{"formula": "reaction Al(CH3CH(CH2)CH3)2(hfac)* → Al(CH3CH(CH2)CH3)2* + hfac* on Al/Cu-terminated θ-CuAl2(101)", "case": "hfac: hexafluoroacetylacetonate", "xc": "rev-vdW-DF2", "remark": "this method puts whole depositions too far uphill; the surface itself rearranges", "energy change of the surface reaction, each species adsorbed on its own [eV]": 0.43}
{"formula": "surface step CH3CH* → CH3* + CH* on Al-terminated ZrAl3(110) with the D0₂₃ structure", "xc": "r2SCAN+rVV10//rev-vdW-DF2", "remark": "not checked against measurements", "energy change of the surface reaction, each species adsorbed on its own [eV]": 0.10}
{"formula": "Si(100)-(2×1), with one OH and one H on each dimer, and every OH on the same side of the row", "case": "reaction O-H* + O-SiH3* → (O)2SiH2* + H2 (later ligand exchange; following O-H* + SiH3(NiPr2) → O-SiH3* + HNiPr2; the grafted Si is bonded to one O of the surface), 1.18 nm² cell", "xc": "HSE06-D3(BJ)//r2SCAN+rVV10 with a CCSD(T) cluster correction", "remark": "not checked against measurements; may be largely strain", "reaction energy to the separated products [eV]": -0.61, "ΔE_r to the adsorbed state, before desorption [eV]": -0.66, "desorption energy E_des of the gaseous product [eV]": 0.05}
{"formula": "α-cristobalite SiO2(101) with a surface Cl concentration of 4.9 × 10¹⁴ atoms/cm²", "case": "etch step (*O)3SiCl + HF(g) + H2O(g) → (*O)2SiClF + *OH + H2O(g) (HF breaking the Si-O back bond, with H2O as the proton's relay), simulation cell of 1.63 nm²", "xc": "HSE06-D3(BJ)//r2SCAN+rVV10 with a CCSD(T) cluster correction", "remark": "not checked against measurements; the product is barely a minimum", "energy of the adsorbed products relative to the separated reactants [eV]": 0.35}
{"formula": "reaction Rh(Cp)* → Rh(cyclo[CCHCHCHCH])* + H* on Rh(100)", "xc": "r2SCAN+rVV10//rev-vdW-DF2", "remark": "this method puts whole depositions too far uphill; an adsorbate's ring lies on the surface, and has nearly left its metal", "energy change of the surface reaction, each species adsorbed on its own [eV]": -0.31}
{"formula": "the reaction N2H4* + F* → NH2NH* + HF* on Ir(211) precovered with 12.8 F per nm²", "case": "1.09 nm² cell", "xc": "optB88-vdW//rev-vdW-DF2", "remark": "not checked against measurements; the layer rearranges into a higher form than its reference, and a lower one may exist; an adsorbed state may be short-lived", "energy change of the surface reaction, each species adsorbed on its own [eV]": 0.46}
{"formula": "reaction Hf(HN(CH3)2)(N(CH3)2)2Cp(NH)* → Hf(N(CH3)2)2Cp(NH)* + HN(CH3)2* on Hf/N-terminated HfN(100)", "xc": "r2SCAN+rVV10//rev-vdW-DF2", "remark": "this method puts whole depositions too far uphill", "energy change of the surface reaction, each species adsorbed on its own [eV]": -0.81}
{"formula": "surface reaction SiHCl_ads → SiH_ads + Cl_ads on Ti5Si3(0001), Si/Ti termination", "xc": "optB88-vdW//rev-vdW-DF2", "remark": "not checked against measurements; the program warned about an electronic state", "energy change of the surface reaction, each species adsorbed on its own [eV]": -1.07}
{"formula": "the reaction SiH2I2* → SiH2I* + I* on Si-terminated CoSi2(111) precovered with 1.8 PF3 per nm²", "case": "1.12 nm² cell", "xc": "r2SCAN+rVV10//rev-vdW-DF2", "remark": "not checked against measurements", "energy change of the surface reaction, each species adsorbed on its own [eV]": -1.42}
{"formula": "the reaction AlH(CH3)Cl* → AlHCl* + CH3* on Al/Cu-terminated η2-CuAl(001) (axes b < c < a)", "xc": "r2SCAN+rVV10//rev-vdW-DF2", "remark": "this method puts whole depositions too far uphill", "energy change of the surface reaction, each species adsorbed on its own [eV]": 0.34}
{"formula": "reaction AlCpCl* → Al(Cp)* + Cl* on Al/Ru-terminated RuAl(110)", "xc": "optB88-vdW//rev-vdW-DF2", "remark": "this method puts whole depositions too far uphill; an adsorbate's ring lies on the surface, and has nearly left its metal", "energy change of the surface reaction, each species adsorbed on its own [eV]": 0.44}
{"formula": "dissociation of adsorbed HCOOH into adsorbed HCO and adsorbed OH on Ru(0001) bearing 1.3 1,3-cyclohexadiene molecules per nm²", "case": "1.59 nm² cell, chd: 1,3-cyclohexadiene", "xc": "optB88-vdW//rev-vdW-DF2", "remark": "not checked against measurements; an adsorbed state may be short-lived; the search may have missed a lower arrangement of the layer", "energy change of the surface reaction, each species adsorbed on its own [eV]": -0.55}
{"formula": "the reaction HN(CH3)2* → N(CH3)2* + H* on Al-terminated NiAl(100)", "xc": "r2SCAN+rVV10//rev-vdW-DF2", "remark": "not checked against measurements", "energy change of the surface reaction, each species adsorbed on its own [eV]": -0.64}